DFT results

Task: estimate the DFT (r2SCAN) result for Zr₁₀C₉ (C2/c).
Answer: formation energy -1.0 eV/atom